DFT results

Crystal & Space group & Method & Result \\
\hline
Sr2MnAsO6 & I4/m & r2SCAN+U & μ_0M_s 0.41 T \\
Zn9Mn3(PO4)8 & P-1 & r2SCAN+U & μ_0M_s 0.089 T \\
FePdAu & I4mm & r2SCAN & μ_0M_s 0.91 T; degree of spin polarisation at the Fermi energy -65 % \\
C14H34CuN4O18S2 & P-1 & r2SCAN+rVV10 & μ_0M_s 0.018 T \\
HfVO4 & C2/m & r2SCAN+U & μ_0M_s 0.15 T \\
Ag2Ir2O7 & Fd-3m & r2SCAN & μ_0M_s 0.074 T; degree of spin polarisation at the Fermi energy 19 % \\
HfTiInAl & P4mm & r2SCAN & μ_0M_s 0.059 T; degree of spin polarisation at the Fermi energy -33 % \\
Ba3NiO5 & I4/mcm & r2SCAN+U & μ_0M_s 0.30 T; degree of spin polarisation at the Fermi energy -100 % \\
La4IrGe & P21/m & r2SCAN & μ_0M_s 0.047 T; degree of spin polarisation at the Fermi energy 8 % \\
Y8RhAg2 & C2/m & r2SCAN & μ_0M_s 0.037 T; degree of spin polarisation at the Fermi energy 15 % \\
Sc2Co2Sn & Cmmm & r2SCAN & μ_0M_s 0.24 T; degree of spin polarisation at the Fermi energy -5 % \\
YbNb(BO3)2 & R-3 & r2SCAN & μ_0M_s 0.11 T; degree of spin polarisation at the Fermi energy 100 % \\
Ti5Fe4Cu & P4/mmm & r2SCAN & μ_0M_s 0.032 T; degree of spin polarisation at the Fermi energy -2 % \\
Ti4FeNi & F-43m & r2SCAN & μ_0M_s 0.026 T; degree of spin polarisation at the Fermi energy 23 % \\
Ti8S3 & C2/m & r2SCAN & μ_0M_s 0.005 T; degree of spin polarisation at the Fermi energy 3 % \\
YRu2GaC & Cmcm & r2SCAN & μ_0M_s 0.054 T; degree of spin polarisation at the Fermi energy -5 % \\
Na4MgNp3N8 & R-3m & r2SCAN & μ_0M_s 0.053 T \\
Fe2Ni2Pd2Pt & C2/m & r2SCAN & μ_0M_s 1.14 T; degree of spin polarisation at the Fermi energy -66 % \\
LiNpSe2 & R-3m & r2SCAN & μ_0M_s 0.47 T \\
Cs2PaSnTe4 & P2/m & r2SCAN+rVV10 & μ_0M_s 0.036 T \\
NiRh6Zn & C2/m & r2SCAN & μ_0M_s 0.19 T; degree of spin polarisation at the Fermi energy -23 % \\
Cr4(P4O13)(PO4)(P2O7) & P-1 & r2SCAN+U & μ_0M_s 0.30 T; degree of spin polarisation at the Fermi energy 100 % \\
Na2LaHgF8 & P-1 & r2SCAN & μ_0M_s 0.068 T \\
Mn2C & Pbcn & r2SCAN & μ_0M_s 1.98 T; degree of spin polarisation at the Fermi energy -27 % \\
Rb3Na2AgF9 & C2/m & r2SCAN & μ_0M_s 0.048 T; degree of spin polarisation at the Fermi energy 99 % \\
Cu6MgOF11 & P1 & r2SCAN & μ_0M_s 0.26 T; degree of spin polarisation at the Fermi energy -100 % \\
Ni6PtCu2 & C2/m & r2SCAN & μ_0M_s 0.50 T; degree of spin polarisation at the Fermi energy -69 % \\
Sr10CoFe4Mo5O30 & P1 & r2SCAN+U & μ_0M_s 0.24 T \\
Rb4LaCe3Se8 & R-3m & r2SCAN+rVV10 & μ_0M_s 0.022 T \\
Zr12Al3Sb & Pmmm & r2SCAN & μ_0M_s 0.084 T; degree of spin polarisation at the Fermi energy 15 % \\
Fe5Co2Ni3 & C2/m & r2SCAN & μ_0M_s 2.12 T; degree of spin polarisation at the Fermi energy -55 % \\
Rb3Pu2HfS6 & C2/m & r2SCAN+rVV10 & μ_0M_s 0.40 T; degree of spin polarisation at the Fermi energy 100 % \\